{"formula": "Na3TaS4", "sg": "P-43m", "case": "neutral vacancy on the S sublattice (VS), supercell size: 32 atoms", "xc": "DFT-PBEsol", "calculated widest gap near the Fermi level [eV]": 1.754, "calculated gap between filled and empty levels [eV]": 1.525}
{"formula": "MgGe3O4", "sg": "Amm2", "xc": "DFT (LDA)", "formation energy [eV/atom]": -1.69}
{"formula": "In2Ga8As5Sb5", "sg": "P1", "case": "substitutional Cd on the Ga site (CdGa) (site 1 of 8), 1 out of 16", "xc": "PBE+D3(BJ)", "calculated gap between filled and empty levels [eV]": 0.000}
{"formula": "Zn2NCl", "sg": "P3m1", "case": "neutral Cl interstitial (Cl(i)), (0001) biaxial strain ε = +2% (indexed on the ordered crystal's axes), 36 atoms per cell, elemental reference states", "xc": "DFT (LDA)", "remark": "doubtful: it includes the strain energy of another functional's geometry", "formation energy [eV]": 0.18}
{"formula": "Ba2ZrTiO6", "sg": "Pmm2", "case": "substitutional vanadium on the Ti site, 1 out of 4", "xc": "DFT (r2SCAN)", "lattice constant a [Å]": 4.120, "lattice constant b [Å]": 8.103, "lattice constant c [Å]": 4.178, "mean distance from the doped site to its 5 nearest neighbours [Å]": 1.956, "change in volume per atom [%]": -0.279}
{"formula": "wurtzite BP", "sg": "P6_3mc", "case": "(10-10) facet, thickness t = 8.3 Å", "xc": "DFT (LDA)", "ionization energy [eV]": 5.35}
{"formula": "CeZnSbO", "sg": "P4/nmm", "case": "(100) surface, 6.1 Å film", "xc": "DFT-PBEsol", "surface energy [J/m2]": 0.82}
{"formula": "ScBiSb2Se3Te3", "sg": "Pm", "xc": "SevenNet-0 (machine-learned potential)", "shear modulus (Hill average) [GPa]": 5.48, "Young's modulus (Hill average) [GPa]": 14.22, "highest zone-centre vibration of the computed cell [cm⁻¹]": 193.8, "energy of mixing from Bi2Sb2Se3Te3 and Sc2Sb2Se3Te3 in the Pm structure [meV/atom]": -1.135, "Poisson's ratio (Hill average)": 0.299, "longitudinal speed of sound in a polycrystal [km/s]": 1.813}
{"formula": "zinc blende SiGe", "sg": "F-43m", "case": "(110) facet, 7.9-Å-thick slab passivated with hydrogen", "xc": "DFT (LDA)", "calculated smallest direct gap [eV]": 1.219}
{"formula": "GaAl5N6", "sg": "R3", "case": "Pb substituting for Ga, 1 in 4", "xc": "DFT-PBEsol", "net spin moment of the cell [μB]": 0.936, "largest spin moment on one atom [μB]": 0.139}
{"formula": "BaScAlB2O7", "sg": "R3", "xc": "DFT-PBE", "formation energy [eV/atom]": -2.92}
{"formula": "hcp Hf", "case": "(10-10) facet, thickness t = 13.7 Å", "xc": "DFT-PBEsol", "mean distance to the nearest neighbour [Å]": 3.052, "distance between the film's outermost nuclei [Å]": 11.63, "shortest distance between two atoms [Å]": 3.033}
{"formula": "ceria (CeO2)", "sg": "Fm-3m", "case": "(111) surface, 6.3 Å film", "xc": "PBE+D3(BJ)", "electron affinity [eV]": 4.49, "expt.": "CeO2 (Fm-3m): electron affinity = 4 eV (from conduction band minimum versus vacuum)"}
{"formula": "InGaAsP", "sg": "P3m1", "case": "(11-20) facet, thickness t = 6.2 Å", "xc": "DFT (LDA)", "calculated smallest direct gap [eV]": 1.289}
{"formula": "Nb2CN", "sg": "R-3m", "case": "substitutional Bi on the Nb site (BiNb), 1 out of 14", "xc": "DFT-PBEsol", "density of states within about 0.4 eV of the Fermi level [states/eV per atom]": 0.325}
{"formula": "NbHfV2O8", "sg": "C222", "xc": "DFT-PBEsol", "mean distance from V to its 6 nearest neighbours [Å]": 1.969}
{"formula": "ZnO", "case": "(10-10) facet, thickness t = 8.4 Å", "xc": "DFT (LDA)", "electron affinity [eV]": 5.24, "expt.": "electron affinity = 4.6 eV (single crystal, (10-10) face, sputtered and annealed, extrapolated to time zero after annealing, ARUPS)"}
{"formula": "HfSeTe", "sg": "P3m1", "xc": "PET-MAD-S 1.6 (machine-learned potential)", "remark": "doubtful: it includes the strain energy of another functional's geometry", "formation energy [eV/atom]": -1.25}
{"formula": "Mo2GaC MAX phase", "sg": "P63/mmc", "case": "neutral Mo vacancy, 32-atom cell, from the pure elements", "xc": "DFT (r2SCAN)", "remark": "doubtful: it includes the strain energy of another functional's geometry", "formation energy [eV]": 0.94}
{"formula": "WTiO4", "sg": "P2_1/c", "case": "(001) facet, thickness t = 5.0 Å", "xc": "DFT-PBE", "surface energy [J/m2]": 0.84}
{"formula": "CoNiGeSi", "sg": "Pmc2_1", "case": "(010) facet, thickness t = 5.7 Å", "xc": "DFT (LDA)", "density of states within about 0.2 eV of the Fermi level [states/eV per atom]": 0.436}
{"formula": "ScAlN2", "sg": "R-3m", "case": "substitutional Hg on the Al site (HgAl), 1 out of 8", "xc": "DFT (r2SCAN)", "net spin moment of the cell [μB]": 1, "largest spin moment on one atom [μB]": 0.141}
{"formula": "HfTi3O8", "sg": "C2/m", "xc": "PBE0", "calculated band gap [eV]": 4.25}
{"formula": "NiS2", "sg": "Pnma", "case": "(001) facet, thickness t = 8.3 Å", "xc": "PET-OMat-S (machine-learned potential)", "surface energy [J/m2]": 0.34}
{"formula": "AgCoGaO3", "sg": "Pmn2_1", "case": "(100) facet, thickness t = 4.0 Å", "xc": "DFT-PBE", "surface energy [J/m2]": 0.39}
{"formula": "HfTiSi4", "sg": "Amm2", "case": "(010) surface, 5.4 Å film", "xc": "DFT (r2SCAN)", "remark": "doubtful: it includes the strain energy of another functional's geometry", "surface energy [J/m2]": 2.14}
{"formula": "AgFeAs", "sg": "P4/nmm", "xc": "DFT-PBE", "remark": "doubtful", "density of states within about 0.2 eV of the Fermi level [states/eV per atom]": 0.458}
{"formula": "NbIrGe", "sg": "Pnma", "case": "(010) surface, 5.9 Å film", "xc": "revPBE", "remark": "doubtful: it includes the strain energy of another functional's geometry", "surface energy [J/m2]": 2.19}
{"formula": "θ-Al2O3", "sg": "C2/m", "case": "(110) surface, 8.6 Å film", "xc": "HSE06@PBE", "ionization energy [eV]": 7.82}
{"formula": "WMo2Si6", "sg": "C222", "case": "(001) facet, thickness t = 6.6 Å", "xc": "DFT (r2SCAN)", "work function [eV]": 4.21}
{"formula": "Ge2SiC", "sg": "Cm", "case": "substitutional Ga on the Ge site (GaGe) (next to 3 C and 1 Ge), 6.25% Ga-doped", "xc": "DFT-PBEsol", "density of states within about 0.4 eV of the Fermi level [states/eV per atom]": 0.187}
{"formula": "Pt6GaSn", "sg": "P4/mmm", "case": "substitutional As on the Sn site (AsSn), 1 out of 4", "xc": "DFT-PBE", "density of states within about 0.4 eV of the Fermi level [states/eV per atom]": 0.442}